4H-SiC (No. 186), interstitial ruthenium atom (Ru(i)), in its lowest form at each charge by r2SCAN (remark: not checked against measurements) -> transition level above valence band (+1/-1) 1.73 eV, pressure coefficient of the transition level's height above the valence band (+1/-1) 16 meV/GPa, pressure coefficient of the transition level's depth below the conduction band (+1/-1) -14 meV/GPa
monoclinic HfO2 (No. 14), bromine at the oxygen position (BrO), on the O site with 3 Hf neighbours at a mean 2.08 Å, net spin 1 μB at charge +4 and 0 μB at charge +3 by HISS (remark: it has rearranged away from the named sites; one charge is never the lowest (negative U); the host itself traps this carrier about as well; this method missed its lab check) -> transition level above valence band (+4/+3) 0.52 eV, transition level below conduction band (+4/+3) 6.05 eV
Fe_S in free-standing monolayer 2H-MoS2 by rev-vdW-DF2 (remark: such values missed their lab check) -> transition level above valence band (+1/0) 0.65 eV, transition level below conduction band (+1/0) 1.08 eV, transition level relative to the vacuum level (+1/0) -5.51 eV, transition level above valence band (0/-1) 1.64 eV, transition level below conduction band (0/-1) 0.08 eV, transition level relative to the vacuum level (0/-1) -4.52 eV